DFT results

| Formula | System | Functional | Heat of solution of bismuth on the germanium sublattice [eV] | Ge-site substitutional solution enthalpy of Bi at solute saturation [eV] | Bi_Ge defect relaxation volume ΔV_rel [Å3] | Binding energy between a vacancy and substitutional bismuth on the germanium site [eV] |
|---|---|---|---|---|---|---|
| MnP-type nickel germanide | single bismuth impurity atom | DFT (r2SCAN) | 1.38 | 1.38 | 11.7 | 0.75 |